Calculated properties

| Compound | System | Functional | Remark | Result |
|---|---|---|---|---|
| Si–O bond-breaking reaction of water with SiF3-OSi(OH)3 (a cluster mimicking SiO2) promoted by F⁻(aq) | plus 3 explicit H2O, etchant conc. 1 M, proceeding associatively on a path other than the lowest found | ωB97M-V/SMD//B3LYP-D4 | this method missed its lab check; the vibrations don't confirm a saddle | Gibbs energy of activation at 25 °C taken as the largest increase from the reactants or any preceding minimum 45.6 kJ mol⁻¹ |
| cleavage of the Si–Ge bond by aqueous HF2⁻ in the Si(GeH3)(SiH3)(OH)-GeH3 cluster model of SiGe | 3 additional explicit water molecules, 1 M etchant, associative mechanism | ωB97M-V/SMD//B3LYP-D4 | this method missed its lab check; ωB97M-V's barriers for Ge and SiGe are far above those from measured etch rates | Gibbs energy of activation at 25 °C taken as the largest increase from the reactants or any preceding minimum 56.5 kJ mol⁻¹; base-10 logarithm of the per-bond Eyring rate in s⁻¹ at 25 °C and an etchant concentration of 1 mol L⁻¹ 2.9; Eyring log(k_2/M⁻¹ s⁻¹) per bond at 25 °C and infinite dilution 2.9 |
| H2O2/HCl oxidation of the Ge-Ge bond in GeH(GeH3)2-GeH3, a cluster model of germanium, in water | 3 additional explicit water molecules, 1 M preassociated etchant, single-step oxidation | ωB97M-V/SMD//B3LYP-D4 | this method missed its lab check; probably too high, as this functional overestimates saddles with a long O-O bond; ωB97M-V's barriers for Ge and SiGe are far above those from measured etch rates | Gibbs energy of activation at 25 °C taken as the largest increase from the reactants or any preceding minimum 150.8 kJ mol⁻¹; base-10 logarithm of the per-bond Eyring rate in s⁻¹ at 25 °C and a pre-associated etchant concentration of 1 mol L⁻¹ -13.6 |
| breaking of the silicon–oxygen bond of Si(OSiH3)(OH)F-OSiH3, a cluster mimicking SiO2, by the F⁻ anion with the NH4⁺ cation in water | 1 M pre-complexed etchant, +3 explicit H2O, associative route | LC-ωPBE-D3(BJ)/SMD//B3LYP-D4 | this method missed its lab check | Gibbs energy of activation at 25 °C taken as the largest increase from the reactants or any preceding minimum 74.2 kJ mol⁻¹; base-10 logarithm of the per-bond Eyring rate in s⁻¹ at 25 °C and a pre-associated etchant concentration of 1 mol L⁻¹ -0.2 |
| oxidation of the Ge-Ge bond of cluster-model germanium, Ge(GeH3)3-GeH3, by peracetic acid (PAA) with added HF in water | 3 additional explicit water molecules, 1 M preassociated etchant, single-step oxidation | r²SCAN-D4/SMD//B3LYP-D4 | this method missed its lab check; B3LYP-D4 and ωB97M-V disagree, so the saddle may be misplaced; ωB97M-V's barriers for Ge and SiGe are far above those from measured etch rates | Gibbs energy of activation at 25 °C taken as the largest increase from the reactants or any preceding minimum 98.8 kJ mol⁻¹; base-10 logarithm of the per-bond Eyring rate in s⁻¹ at 25 °C and a pre-associated etchant concentration of 1 mol L⁻¹ -4.5 |
| aqueous cleavage of the Ge-Si bond of Ge(OH)-Si at a corner of a ten-atom cage cut from silicon and capped with H, as on a (111) face, with Si elsewhere (a cluster model of SiGe) by HF | 1 M etchant, +3 explicit H2O, direct reaction, no adduct formed | r²SCAN-D4/SMD//B3LYP-D4 | this method missed its lab check; ωB97M-V's barriers for Ge and SiGe are far above those from measured etch rates | Gibbs energy of activation at 25 °C taken as the largest increase from the reactants or any preceding minimum 146.7 kJ mol⁻¹; base-10 logarithm of the per-bond Eyring rate in s⁻¹ at 25 °C and an etchant concentration of 1 mol L⁻¹ -12.9 |
| Ge-O bond breaking by acid hydrolysis (H3O⁺, aqueous) in the Ge(OH)-OGeOH cluster model of GeO | associative pathway, second alternative to the lowest one located, 3 additional explicit waters, etchant concentration 1 mol/L | r²SCAN-D4/SMD//B3LYP-D4 | this method missed its lab check | Gibbs energy of activation at 25 °C taken as the largest increase from the reactants or any preceding minimum 36.8 kJ mol⁻¹ |
| HF-induced splitting of Ge(SiH3)(OH)2-SiH3 (SiGe model cluster) at its Ge–Si bond under aqueous conditions | 1 further explicit water, etchant at 1 mol/L, direct path with no adduct | LC-ωPBE-D3(BJ)/SMD//B3LYP-D4 | this method missed its lab check; ωB97M-V's barriers for Ge and SiGe are far above those from measured etch rates | Gibbs energy of activation at 25 °C taken as the largest increase from the reactants or any preceding minimum 198.7 kJ mol⁻¹; base-10 logarithm of the per-bond Eyring rate in s⁻¹ at 25 °C and an etchant concentration of 1 mol L⁻¹ -22.0 |
| aqueous hydrolysis of Si(OH)3-OH at the Si–O linkage | model with 4 extra explicit waters, reacting associatively in pure water | ωB97M-V/C-PCM//B3LYP-D4 | this method missed its lab check | Gibbs energy of activation at 25 °C taken as the largest increase from the reactants or any preceding minimum 96.7 kJ mol⁻¹; log10 of the reaction rate per bond in 1/s from the Eyring equation for pure water at 25 °C -4.2 |
| aqueous oxidation of the Si-Sb bond of Si(OH)3-SbH2 (a cluster model of antimony-doped silicon) by peracetic acid | 3 further explicit waters, etchant at 1 mol/L, a second alternative to the lowest path found, multistep oxidation | PBE0-D3(BJ)/SMD//B3LYP-D4 | this method missed its lab check; rough, as a constrained structure stands in for a saddle | Gibbs energy of activation at 25 °C taken as the largest increase from the reactants or any preceding minimum 63.0 kJ mol⁻¹ |
| OH⁻-mediated Si–N bond breaking in the Si(NH2)3-NH2 cluster model of silicon nitride in water | 6 additional explicit water molecules, 1 M etchant, associative mechanism | PBE0-D3(BJ)/SMD//B3LYP-D4 | this method missed its lab check; ωB97M-V's Si-N barriers are far below those from measured etch rates | Gibbs energy of activation at 25 °C taken as the largest increase from the reactants or any preceding minimum 50.7 kJ mol⁻¹; base-10 logarithm of the per-bond Eyring rate in s⁻¹ at 25 °C and an etchant concentration of 1 mol L⁻¹ 3.9 |
| aqueous Si–C bond cleavage in the low-k SiCOH model cluster Si(OSiH3)2(OH)–CH3 by H2O with the assistance of ethylenediamine | 3 additional explicit water molecules, 1 M etchant, associative mechanism | LC-ωPBE-D3(BJ)/SMD//B3LYP-D4 | this method missed its lab check | Gibbs energy of activation at 25 °C taken as the largest increase from the reactants or any preceding minimum 160.1 kJ mol⁻¹; base-10 logarithm of the per-bond Eyring rate in s⁻¹ at 25 °C and an etchant concentration of 1 mol L⁻¹ -15.3 |
| aqueous oxidation of the Si-Si bond of SiH(NH2)2-SiH3 (a cluster model of silicon-rich nitride) by peracetic acid | extra explicit H2O: 3, etchant: 1 mol/L, reaction type: multistep oxidation | r²SCAN-D4/SMD//B3LYP-D4 | this method missed its lab check | Gibbs energy of activation at 25 °C taken as the largest increase from the reactants or any preceding minimum 26.0 kJ mol⁻¹; base-10 logarithm of the per-bond Eyring rate in s⁻¹ at 25 °C and an etchant concentration of 1 mol L⁻¹ 8.2 |
| the aqueous cleavage of the Si-O bond of Si(OH)F2-OH by two HF | 3 further explicit waters, etchant at 1 mol/L, its parts already together, an alternative to the lowest path found, associative path | ωB97M-V/C-PCM//B3LYP-D4 | this method missed its lab check | Gibbs energy of activation at 25 °C taken as the largest increase from the reactants or any preceding minimum 46.5 kJ mol⁻¹ |
| splitting of GeF3-OGe(OH)3 (GeO2 model cluster) at the Ge–O bond by H2O2 (its O–O bond remaining unbroken) under aqueous conditions | 3 additional explicit water molecules, 1 M etchant, associative mechanism | ωB97M-V/C-PCM//B3LYP-D4 | this method missed its lab check | Gibbs free energy barrier at 25 °C (largest rise from the reactants or any preceding minimum, including off-path minima) 49.7 kJ mol⁻¹ |
| aqueous silicon–hydrogen bond oxidation in the SiH(SiH3)(OH)–H cluster model of Si with H2O2 as the oxidizer | extra explicit H2O: 3, etchant: 1 mol/L, reaction type: multistep oxidation | LC-ωPBE-D3(BJ)/SMD//B3LYP-D4 | this method missed its lab check | Gibbs energy of activation at 25 °C taken as the largest increase from the reactants or any preceding minimum 140.1 kJ mol⁻¹; base-10 logarithm of the per-bond Eyring rate in s⁻¹ at 25 °C and an etchant concentration of 1 mol L⁻¹ -11.8 |
| Si-Si bond-breaking attack of HF2⁻(aq) on the SiH(SiH3)2-SiH3 cluster model of silicon | 4 additional explicit water molecules, 1 M etchant, associative mechanism | PBE0-D3(BJ)/SMD//B3LYP-D4 | this method missed its lab check | Gibbs energy of activation at 25 °C taken as the largest increase from the reactants or any preceding minimum 129.0 kJ mol⁻¹; base-10 logarithm of the per-bond Eyring rate in s⁻¹ at 25 °C and an etchant concentration of 1 mol L⁻¹ -9.8 |
| reaction in which HF, acting with the H3O⁺ cation, splits the Zr–O bond of Zr(OSiH3)2(OH)–OSiH3 (a cluster model of zirconium silicate) in water | with 3 extra explicit solvent waters and 1 molar etchant (already assembled), an alternative to the lowest-lying pathway found, new ligand first attaches to the metal center | ωB97M-V/C-PCM//B3LYP-D4 | this method missed its lab check; the metal has fewer neighbors than in many solids, so may react far more easily than its film; the metal may hold too few waters; ωB97M-V's barriers on metals are below measured ones; forms with a further bridge, which can be much lower, were left out | Gibbs energy of activation at 25 °C taken as the largest increase from the reactants or any preceding minimum 24.2 kJ mol⁻¹ |
| Si-O cleavage by aqueous HF/H3PO4 in a Si(OSiH3)(OH)F-OSiH3 cluster representing SiO2 | 1 M pre-complexed etchant, +3 explicit H2O, associative route | PBE0-D3(BJ)/SMD//B3LYP-D4 | this method missed its lab check | Gibbs energy of activation at 25 °C taken as the largest increase from the reactants or any preceding minimum 41.8 kJ mol⁻¹; base-10 logarithm of the per-bond Eyring rate in s⁻¹ at 25 °C and a pre-associated etchant concentration of 1 mol L⁻¹ 5.5 |
| cleavage of the Hf–O bond by aqueous OH⁻ in the Hf(OH)3-OHf(OH)3 cluster model of HfO2 | extra explicit H2O: 6, etchant: 1 mol/L, reaction type: hydrolysis | LC-ωPBE-D3(BJ)/SMD//B3LYP-D4 | this method missed its lab check; the metal has fewer neighbors than in many solids, so may react far more easily than its film; the metal may hold too few waters; ωB97M-V's barriers on metals are below measured ones; forms with a further bridge, which can be much lower, were left out | Gibbs energy of activation at 25 °C taken as the largest increase from the reactants or any preceding minimum 53.3 kJ mol⁻¹; base-10 logarithm of the per-bond Eyring rate in s⁻¹ at 25 °C and an etchant concentration of 1 mol L⁻¹ 3.5 |
| wet-etch step in which HF and H3O⁺ in water jointly break the Si-N bond of the SiCN cluster model SiF3-NHSi(CH3)3 | explicit solvation by 3 extra waters, 1 molar etchant in preassociated form, associative channel, distinct from the lowest channel identified | LC-ωPBE-D3(BJ)/SMD//B3LYP-D4 | this method missed its lab check; rough, as a constrained structure stands in for a saddle; ωB97M-V's Si-N barriers are far below those from measured etch rates | Gibbs energy of activation at 25 °C taken as the largest increase from the reactants or any preceding minimum 86.7 kJ mol⁻¹ |
| Si–N bond rupture upon H2SO4 attack on the silicon nitride model compound Si(NHSiH3)3-NH2 in aqueous media | explicit solvation by 3 extra waters, 1 molar etchant in preassociated form, associative channel, distinct from the lowest channel identified | PBE0-D3(BJ)/SMD//B3LYP-D4 | this method missed its lab check; rough, as a constrained structure stands in for a saddle; ωB97M-V's Si-N barriers are far below those from measured etch rates | Gibbs energy of activation at 25 °C taken as the largest increase from the reactants or any preceding minimum 62.7 kJ mol⁻¹ |
| HF2⁻-mediated Ge–O cleavage of Ge(OH)3-OSiH3, a cluster model of oxidized SiGe, in aqueous solution | 6 additional explicit water molecules, 1 M etchant, associative mechanism | PBE0-D3(BJ)/SMD//B3LYP-D4 | this method missed its lab check | Gibbs energy of activation at 25 °C taken as the largest increase from the reactants or any preceding minimum 40.9 kJ mol⁻¹; base-10 logarithm of the per-bond Eyring rate in s⁻¹ at 25 °C and an etchant concentration of 1 mol L⁻¹ 5.6 |
| the aqueous cleavage of the Si-O bond of Si(OH)F2-OSiH3 (a cluster model of SiO2) by water | 1 further explicit water, in pure water, associative path | ωB97M-V/C-PCM//B3LYP-D4 | this method missed its lab check | Gibbs energy of activation at 25 °C taken as the largest increase from the reactants or any preceding minimum 79.1 kJ mol⁻¹; log10 of the reaction rate per bond in 1/s from the Eyring equation for pure water at 25 °C -1.1 |
| the aqueous cleavage of the Al-As bond of Al(OH)2(H2O)-AsH2 (a cluster model of AlAs) by HCl | 3 further explicit waters, etchant at 1 mol/L, its parts already together, an alternative to the lowest path found, a path on which the metal first binds the new group | ωB97M-V/SMD//B3LYP-D4 | this method missed its lab check; the metal has fewer neighbors than in many solids, so may react far more easily than its film; the metal may hold too few waters; ωB97M-V's barriers on metals are below measured ones | Gibbs energy of activation at 25 °C taken as the largest increase from the reactants or any preceding minimum 52.9 kJ mol⁻¹ |
| aqueous cleavage of the Si-O bond of Si(OH)-O at a corner of the cube Si8O12, whose other corners bear H (a cluster model of SiO2) by HF | 3 additional explicit water molecules, 1 M etchant, associative mechanism | ωB97M-V/SMD//B3LYP-D4 | this method missed its lab check | Gibbs energy of activation at 25 °C taken as the largest increase from the reactants or any preceding minimum 62.2 kJ mol⁻¹; base-10 logarithm of the per-bond Eyring rate in s⁻¹ at 25 °C and an etchant concentration of 1 mol L⁻¹ 1.9; Eyring log(k_2/M⁻¹ s⁻¹) per bond at 25 °C and infinite dilution 1.9 |
| germanium–germanium bond cleavage of Ge(OGeH3)2(GeH3)–GeH3 by OH⁻ in water, modelling germanium under its native oxide | 3 additional explicit water molecules, 1 M etchant, associative mechanism | ωB97M-V/C-PCM//B3LYP-D4 | this method missed its lab check; ωB97M-V's barriers for Ge and SiGe are far above those from measured etch rates | Gibbs energy of activation at 25 °C taken as the largest increase from the reactants or any preceding minimum 63.8 kJ mol⁻¹; base-10 logarithm of the per-bond Eyring rate in s⁻¹ at 25 °C and an etchant concentration of 1 mol L⁻¹ 1.6 |
| HF-induced splitting of Ge(OH)3-OGe(OH)3 (GeO2 model cluster) at its Ge–O bond under aqueous conditions | 4 additional explicit water molecules, 1 M etchant, associative mechanism | ωB97M-V/C-PCM//B3LYP-D4 | this method missed its lab check | Gibbs free energy barrier at 25 °C (largest rise from the reactants or any preceding minimum, including off-path minima) 51.0 kJ mol⁻¹; base-10 logarithm of the per-bond Eyring rate in s⁻¹ at 25 °C and an etchant concentration of 1 mol L⁻¹ 3.9 |
| the aqueous cleavage of the Si-N bond of Si(NH2)(OH)2-NHSiH3 (a cluster model of silicon nitride) by F⁻ with NH4⁺ | 3 further explicit waters, etchant at 1 mol/L, its parts already together, associative path | LC-ωPBE-D3(BJ)/SMD//B3LYP-D4 | this method missed its lab check; probably overstates the barrier, as another protonated group would leave first; ωB97M-V's Si-N barriers are far below those from measured etch rates | Gibbs free energy barrier at 25 °C (largest rise from the reactants or any preceding minimum, including off-path minima) 55.7 kJ mol⁻¹; base-10 logarithm of the per-bond Eyring rate in s⁻¹ at 25 °C and a pre-associated etchant concentration of 1 mol L⁻¹ 3.0 |
| SiO2 etching in water (cluster Si(OH)2F-OSiH3, Si-O bond broken by 2 HF) | +3 explicit H2O, [etchant] = 1 mol/L, preassociated, alternative path 2 (not the lowest), associative | ωB97M-V/C-PCM//B3LYP-D4 | this method missed its lab check | Gibbs energy of activation at 25 °C taken as the largest increase from the reactants or any preceding minimum 58.6 kJ mol⁻¹ |
| the aqueous cleavage of the Sc-O bond of Sc(OH)F(H2O)-OSc(OH)2(H2O) (a cluster model of Sc2O3) by HCl | 3 further explicit waters, etchant at 1 mol/L, its parts already together, a path on which the metal first binds the new group | r²SCAN-D4/SMD//B3LYP-D4 | this method missed its lab check; the metal has fewer neighbors than in many solids, so may react far more easily than its film; the metal may hold too few waters; ωB97M-V's barriers on metals are below measured ones; forms with a further bridge, which can be much lower, were left out | Gibbs energy of activation at 25 °C taken as the largest increase from the reactants or any preceding minimum 46.8 kJ mol⁻¹; base-10 logarithm of the per-bond Eyring rate in s⁻¹ at 25 °C and a pre-associated etchant concentration of 1 mol L⁻¹ 4.6 |
| the aqueous oxidation of the Si-H bond of SiH2(SiH3)-H (a cluster model of silicon) by H2O2 with NH3 | 3 further explicit waters, etchant at 1 mol/L, its parts already together, multistep oxidation | DLPNO-CCSD(T)/CBS//B3LYP-D4 plus ωB97M-V/SMD solvation | this method missed its lab check | Gibbs energy of activation at 25 °C taken as the largest increase from the reactants or any preceding minimum 104.8 kJ mol⁻¹; base-10 logarithm of the per-bond Eyring rate in s⁻¹ at 25 °C and a pre-associated etchant concentration of 1 mol L⁻¹ -5.6 |